DFT results

an adlayer of OH on Al/Cu-terminated θ-CuAl2(101) (1.41 nm² cell) was studied in rev-vdW-DF2 (remark: not checked against measurements; the surface itself rearranges; lies above a mixture of thinner and denser layers in rev-vdW-DF2), where its adsorbate formation energy averaged over the layer, 2.1 nm⁻², with chemical potentials set by H2O(g) and H2(g) equals -1.25 eV, its adsorbate formation energy averaged over the layer, 4.3 nm⁻², with chemical potentials set by H2O(g) and H2(g) equals -1.27 eV and its adsorbate formation energy averaged over the layer, 6.4 nm⁻², with chemical potentials set by H2O(g) and H2(g) equals -1.30 eV. Within optB88-vdW//rev-vdW-DF2, an acac overlayer on the (100) face of iridium (1.86 nm² cell, acac: acetylacetonate) (remark: not checked against measurements; a forced packing, past saturation) is found to have a mean formation energy per adsorbate at 5.4 per nm², referenced to CH4(g), H2O(g) and H2(g) of 5.30 eV.